The band of the O-H stretch of weakly hydrogen-bonded OH bonded to Al (one mode per cell) at the reacting site after the step O-H* + HfCl4 → O-HfCl3* + HCl on hydroxyl-covered α-Al2O3(1-102) with terminal OH at 4.1/nm² and bridge-bonded OH at 4.1/nm² (supercell cross-section 1.2 nm²) was studied in r²SCAN+rVV10 (remark: such values missed their lab check in r2SCAN+rVV10; the product may have lower forms; rough for a hydrogen-bonded group), where its fundamental frequency in the Morse oscillator model equals 3650 1/cm.
Within r²SCAN+rVV10, the band of the O-H stretch of hydrogen-bonded OH bonded to Si (one mode per cell) at the reacting site before the step Zr-O-H* + Hf(NMe2)4 → Zr-O-Hf(NMe2)3* + HNMe2 (earlier: ZrCl4 binds at O-H and loses Cl as HCl, then H2O replaces the grafted group's Cl with OH, releasing HCl (three times)) on hydroxylated (101) face of α-cristobalite SiO2 with 4.9 OH nm⁻² present as single silanols (supercell cross-section 1.6 nm²) (remark: such values missed their lab check in r2SCAN+rVV10; rough for a hydrogen-bonded group) is found to have a fundamental frequency in the Morse oscillator model of 3103 1/cm.